{"compound": "Sn1 Ti3", "space_group": "Pmmn", "system": "on the lattice of Ti3Al", "method": "HISS", "calculated band-gap energy [eV]": 0.0}
{"compound": "Au1 Cu4 Pd1", "space_group": "F-43m", "method": "PET-OMat-S (machine-learned potential)", "polycrystalline longitudinal elastic wave velocity vl [km/s]": 4.172, "polycrystalline shear wave velocity [km/s]": 1.965, "θD from elastic constants [K]": 277.2}
{"compound": "Ta1 W7", "space_group": "P4/mmm", "method": "EAM (force field)", "remark": "without LO-TO splitting", "top zone-centre optical mode [cm⁻¹]": 229}
{"compound": "Al2 Au1 Pt2 Ru1", "space_group": "P-4m2", "method": "r²SCAN", "E_form [eV/atom]": -0.3}
{"compound": "Ti2NbV2Fe", "space_group": "C2/m", "system": "-3% biaxial strain in the (100) plane", "method": "r2SCAN+rVV10", "remark": "doubtful: the average over energy may be far from the value at the Fermi level itself, and can even change the other way", "density of states within about 0.2 eV of the Fermi energy [states/eV per atom]": 0.813}
{"compound": "alpha-RuP4", "space_group": "P21/c", "method": "PET-OMAD-S (machine-learned potential)", "polycrystalline shear modulus in the Voigt-Reuss-Hill approximation [GPa]": 96.74, "Hill Young's modulus EH [GPa]": 238.6, "ν (Hill average)": 0.233, "polycrystalline longitudinal elastic wave velocity vl [km/s]": 7.516, "polycrystalline shear wave velocity [km/s]": 4.433, "θD from elastic constants [K]": 590.6}
{"compound": "Ga3 In1 Se2 Te2", "space_group": "R3m", "system": "+1% biaxial strain in the (0001) plane, other dimensions held", "method": "r2SCAN+D3(BJ)", "elastic strain energy [meV per atom]": 1.779, "half-trace of the in-plane stress tensor (compression negative) [GPa]": 0.972}
{"compound": "Fr2Ag3I2Br3", "space_group": "C2/m", "method": "PET-MAD-S 1.6 (machine-learned potential)", "remark": "without LO-TO splitting", "top zone-centre optical mode [cm⁻¹]": 145}
{"compound": "Hf1 I6 Li2", "space_group": "P-31m", "method": "MGGAC", "remark": "doubtful", "orientationally averaged effective hole mass (harmonic average) [m0]": 0.806}
{"compound": "C4 Cr1 Ti4", "space_group": "I4/m", "method": "HSE06", "total magnetic moment per atom [μB/atom]": 0.3}
{"compound": "Cd1 Pb2 S3", "space_group": "Cmcm", "method": "PET-MAD-S 1.6 (machine-learned potential)", "E_form [eV/atom]": -0.7}
{"compound": "Ge1 Si1", "space_group": "P-3m1", "method": "CHGNet 0.3.0 (machine-learned potential)", "V/N [Å3/atom]": 22}